Task: estimate the r2SCAN result for ordered In0.25Ga0.75N (P3m1, trigonal).
Answer: powder SHG coefficient 8.88 pm/V, maximum second-order NLO coefficient d for co-polarized fundamental and SH waves 13.4 pm/V and Miller δ 0.066 pm/V

Q: What does r2SCAN give for NH4NaPO3F·H2O (Pc)?
A: The powder SHG coefficient is 0.36 pm/V, the maximum second-order NLO coefficient d for co-polarized fundamental and SH waves is 0.65 pm/V and the Miller δ is 0.217 pm/V.

Q: What does r2SCAN give for Ta3SBr7 (Cm, monoclinic)?
A: The powder SHG coefficient is 28.6 pm/V, the maximum second-order NLO coefficient d for co-polarized fundamental and SH waves is 66.8 pm/V and the Miller δ is 0.234 pm/V.

Task: estimate the r2SCAN result for SnAu2SrSe4 (I222, orthorhombic).
Answer: powder SHG coefficient 17.9 pm/V, maximum second-order NLO coefficient d for co-polarized fundamental and SH waves 24.5 pm/V and Miller δ 0.064 pm/V